DFT results

trigonal strontium tantalum titanium oxide Sr3Ta2TiO9 (P-3m1, trigonal), uniaxial strain ∥ [11-20]: -1.6% | LDA | average volume per atom: 12.2 Å³/atom
monoclinic Ag-Pd-Sn compound Ag3Pd2Sn (C2, monoclinic), pressurized to 7.5 GPa | PET-OMAD-S (machine-learned potential) | average volume per atom: 15.7 Å³/atom
orthorhombic FeC4O4 (Ibam, orthorhombic), uniaxial strain ∥ [100]: +2% | rev-vdW-DF2 | average volume per atom: 14.3 Å³/atom
rhombohedral In2Al5Sb6As (R3m, rhombohedral), (0001) in-plane biaxial strain of -1.5% | PET-MAD-S 1.6 (machine-learned potential) | average volume per atom: 29.4 Å³/atom
Ti4AuTl3 (P4/mmm) | PBEsol | average volume per atom: 18.4 Å³/atom
hexagonal magnesium tantalum boride MgTa2B6 (P6/mmm, hexagonal) | r2SCAN | average volume per atom: 9.1 Å³/atom
Ca2La2Pd2CuAg (Cm), at 1.5 GPa | HSE06 | average volume per atom: 25.2 Å³/atom
cubic Cr-Ni compound CrNi (Pm-3m, cubic) | r2SCAN-L | average volume per atom: 12.2 Å³/atom
monoclinic Mg2Hg2Se3S (Pm, monoclinic) | LDA | average volume per atom: 25.2 Å³/atom
monoclinic Sc2GeSe (C2/c, monoclinic) | PBEsol | average volume per atom: 20.1 Å³/atom
tetragonal ZrSnSe2S2 (P-4, tetragonal), pressurized to 6 GPa | r2SCAN | average volume per atom: 25.0 Å³/atom
monoclinic Rb2HfCl4Br2 (C2/m, monoclinic) | PET-OMat-S (machine-learned potential) | average volume per atom: 34.0 Å³/atom
monoclinic Mg2ZnHgSSe3 (Pm, monoclinic) | HSE06 | average volume per atom: 25.3 Å³/atom
trigonal GaBN2 (P3m1, trigonal), (0001) in-plane biaxial strain of +1% | MACE-MPA-0 (machine-learned potential) | average volume per atom: 8.8 Å³/atom
Ni5GaP (P4/mmm), +2% biaxial strain in the (100) plane | PET-OMAD-S (machine-learned potential) | average volume per atom: 11.4 Å³/atom
Cd4ZnO5 (R3m) | PBEsol+D3 | average volume per atom: 14.9 Å³/atom